Simulation summary

rhombohedral ZrWN₂ (space group R3̄m, rhombohedral); MS2; DOS within ~0.2 eV of EF: 0.473 states/eV per atom; average electron speed at the Fermi level: 6.143 10⁵ m/s
tetragonal WMo₅ (space group P4/mmm, tetragonal), -1.6% [001] uniaxial strain; DFT (r2SCAN); DOS within ~0.2 eV of EF: 0.490 states/eV per atom
hexagonal CaMgCuS₃ (space group P6̄, hexagonal), +1% [0001] uniaxial strain; DFT-PBE; DOS within ~0.2 eV of EF: 0.500 states/eV per atom; elastic strain energy: 0.683 meV atom⁻¹; uniaxial normal stress (compression negative): 1.214 GPa
TaSi (space group P63/mmc), at 4.5 GPa; DFT (r2SCAN); DOS within ~0.2 eV of EF: 0.760 states/eV per atom
Hg2AsBr (space group R3m); PBE+D3(BJ); DOS within ~0.2 eV of EF: 0.144 states/eV per atom; elastic constant C11: 47.31 GPa; elastic constant C12: 45.41 GPa; elastic constant C13: 13.12 GPa; elastic constant C33: 39.25 GPa; elastic constant C44: -0.55 GPa
fcc platinum; DFT (LDA); DOS within ~0.2 eV of EF: 1.761 states/eV per atom; average electron speed at the Fermi level: 4.400 10⁵ m/s; isotropic shear modulus μ (Hill approximation): 70.13 GPa; polycrystalline Young's modulus (Hill): 195.6 GPa; elastic constant C11: 364.3 GPa; elastic constant C12: 281.9 GPa; vs experiment: shear modulus = 61 GPa (fcc), Young's modulus = 167 GPa (thin rod), C11 = 347 GPa (cubic, single crystal, 298 K), C12 = 251 GPa (cubic, single crystal, 298 K)
hexagonal mercury telluride (space group P6₄22, hexagonal); AM05 (remark: doubtful); DOS within ~0.2 eV of EF: 0.043 states/eV per atom
Mo₂ReS₅Se, two-dimensional structure, uniaxial strain εxx = -2%, x ∥ shortest lattice vector; DFT-PBEsol; DOS within ~0.2 eV of EF: 0.515 states/eV per atom; elastic strain energy: 4.545 meV atom⁻¹; 2D uniaxial stress σ (positive in tension): -2.180 N/m
cubic NdPt₃ (space group Pm3̄m, cubic); DFT (r2SCAN); DOS within ~0.2 eV of EF: 2.049 states/eV per atom; average electron speed at the Fermi level: 1.289 10⁵ m/s; spin polarisation of the electronic states near the Fermi level: 76.83 %; largest local spin magnetic moment μ_spin: 2.728 μB
trigonal PdNiSi (space group P3m1, trigonal), +1% [11̄00] uniaxial strain; DFT-PBEsol; DOS within ~0.2 eV of EF: 0.503 states/eV per atom; elastic strain energy: 0.424 meV atom⁻¹
δ-WN (space group P-6m2); SCAN; DOS within ~0.2 eV of EF: 0.510 states/eV per atom; average electron speed at the Fermi level: 7.131 10⁵ m/s
monoclinic Cd₂Si₂P₃I₃ (space group Cm, monoclinic), at a pressure of 4 GPa; MS2; DOS within ~0.2 eV of EF: 0.287 states/eV per atom
molybdenum ditelluride, two-dimensional structure, biaxial in-plane strain ε = +3%; BLYP (remark: doubtful); DOS within ~0.2 eV of EF: 0.266 states/eV per atom
trigonal TiPt₂Se₆ (space group P3̄m1, trigonal); GFN1-xTB (tight binding); DOS within ~0.2 eV of EF: 0.887 states/eV per atom
Hf2W2N5 (space group C2/m), +4.5% biaxial strain in the (001) plane; WC; DOS within ~0.2 eV of EF: 0.259 states/eV per atom
hexagonal GdZnTl (space group P6₃/mmc, hexagonal), ε_biax = +0.8% in the (0001) plane; DFT-PBEsol (remark: doubtful); DOS within ~0.2 eV of EF: 0.579 states/eV per atom; spin polarisation of the electronic states near the Fermi level: -31.12 %; elastic strain energy: 1.095 meV atom⁻¹
hexagonal RhCu (space group P6̄m2, hexagonal); SCAN; DOS within ~0.2 eV of EF: 0.981 states/eV per atom; average electron speed at the Fermi level: 3.706 10⁵ m/s; spin polarisation of the electronic states near the Fermi level: -39.94 %; largest local spin magnetic moment μ_spin: 0.485 μB
tetragonal NiAg₂Cu₄ (space group I4mm, tetragonal), at a pressure of 8 GPa; DFT-PBEsol; DOS within ~0.2 eV of EF: 0.341 states/eV per atom
Pt5NiGe3Si (space group Amm2), +2.25% shear strain between [010] and [100]; DFT (r2SCAN); DOS within ~0.2 eV of EF: 0.392 states/eV per atom; elastic strain energy: 1.436 meV atom⁻¹; shear stress: 1.324 GPa
hexagonal Zr₃Co₃Ge₂Si (space group P6̄, hexagonal), fixed Ti₃Co₃Ge₂Si cell; DFT-PBEsol; DOS within ~0.2 eV of EF: 0.631 states/eV per atom
δ′-dititanium nitride, ε_biax = -3% in the (001) plane; DFT (LDA); DOS within ~0.2 eV of EF: 0.355 states/eV per atom; elastic strain energy: 39.17 meV atom⁻¹; ⟨σ∥⟩ (tension positive): -18.63 GPa
orthorhombic Sn₂GeSi (space group Pmm2, orthorhombic), -0.5% [001] uniaxial strain; DFT-PBE (remark: doubtful); DOS within ~0.2 eV of EF: 0.076 states/eV per atom
rhombohedral PbSiCSn (space group R3m, rhombohedral); r2SCAN+rVV10; DOS within ~0.2 eV of EF: 0.274 states/eV per atom
tetragonal CuSnO₂ (space group P4mm, tetragonal), -3% [100] uniaxial strain, lateral dimensions fixed; r2SCAN+D3(BJ); DOS within ~0.2 eV of EF: 0.338 states/eV per atom; average electron speed at the Fermi level: 4.080 10⁵ m/s
AuCuSn2 (space group Pnnm), +1% uniaxial strain along [010]; DFT-PBE; DOS within ~0.2 eV of EF: 0.340 states/eV per atom; elastic strain energy: 0.251 meV atom⁻¹; uniaxial normal stress (compression negative): 0.403 GPa
rhombohedral ZrTaC₂ (space group R3̄m, rhombohedral); DFT (r2SCAN); DOS within ~0.2 eV of EF: 0.267 states/eV per atom; average electron speed at the Fermi level: 7.729 10⁵ m/s
tetragonal NbMoC₂ (space group P4/mmm, tetragonal); DFT (LDA); DOS within ~0.2 eV of EF: 0.465 states/eV per atom; average electron speed at the Fermi level: 6.652 10⁵ m/s
trigonal TiMoN₂ (space group P3̄m1, trigonal); DFT (r2SCAN) (remark: doubtful); DOS within ~0.2 eV of EF: 0.294 states/eV per atom
hexagonal LuIn₂Bi₂As (space group P6̄m2, hexagonal), at a pressure of 1.5 GPa; DFT (LDA); DOS within ~0.2 eV of EF: 0.068 states/eV per atom
orthorhombic TaTi₃Si₄ (space group Pmmm, orthorhombic); LDA (VWN); DOS within ~0.2 eV of EF: 0.620 states/eV per atom
orthorhombic Ru₂GeSi (space group Pmn2₁, orthorhombic); DFT-PBE; DOS within ~0.2 eV of EF: 0.754 states/eV per atom
ZrTiS2Se2 (space group P-3m1); PBE+D3(BJ); DOS within ~0.2 eV of EF: 0.165 states/eV per atom